Within r²SCAN, HfZr2AuN (space group P4/mmm) is found to have a nearest neighbours (Hf–N) of 2.19 Å, a nearest neighbours (Zr–N) of 2.22 Å and a nearest neighbours (Zr–Au) of 3.12 Å.
Within r²SCAN, AcRh2Al5 (space group Immm) is found to have a field gradient Vzz (Ac) of 30.5 ×10²¹ V/m², a field gradient's asymmetry (Ac) of 0.36, a field gradient Vzz (Rh) of -1.42 ×10²¹ V/m² and a field gradient's asymmetry (Rh) of 0.18.
Within r²SCAN+rVV10, IrCl4F6 (space group P2_1/c) is found to have a sizes of spin moments (with spin-orbit coupling, Ir) of 1.01 μB, a sizes of spin moments (with spin-orbit coupling, F) of 0.15 μB and a net spin moment (with spin-orbit coupling) of 2.83 μB per formula unit.
Within r²SCAN, YCu3Ga2 (space group Cmmm) is found to have a reflectance (450 nm) of 45 %, a reflectance (550 nm) of 54 %, a reflectance (633 nm) of 52 % and a reflectance (650 nm) of 52 %.
AgCuCd2F8 (space group P-1) was studied in r²SCAN+U, where its site moments (Ag) equals 0.58 μB and its site moments (Cu) equals -0.79 μB.
SrV2TeO8 (space group C2/m) was studied in HSE, where its theoretical least direct gap equals 2.94 eV, its theoretical band gap with spin-orbit coupling equals 2.54 eV and its theoretical least direct gap with spin-orbit coupling equals 2.89 eV.
ZrTiN (space group C2/m) was studied in r²SCAN, where its states at the Fermi level per eV per atom of its element (Zr 4d) equals 0.79, its states at the Fermi level per eV per atom of its element (Ti 3d) equals 0.99 and its states at the Fermi level per eV per atom of its element (N 2p) equals 0.076.
La3IrSb (space group Pnma) was studied in r²SCAN+rVV10, where its net moment equals 0.09 μB/atom.